hexagonal SnAl5Ca2Sr3 (No. 187)
functional: DFT-r2SCAN
DOS at EF: 0.37 per eV per atom